crystal, space group, system, method, result
SrScIn, -, "(100)-oriented film, thickness ≈ 7 Å, indices referred to the ordered cell", optB88-vdW, work function Φ 2.74 eV
orthorhombic BSe (boron monoselenide), No. 42, "2D slab, 3-layer slab", revTPSS, ionisation energy 5.39 eV